First-principles data

Q: What does r2SCAN meta-GGA give for AlCoMnOs (F-43m)?
A: The net magnetic moment μ is 0.00 μ_B/atom.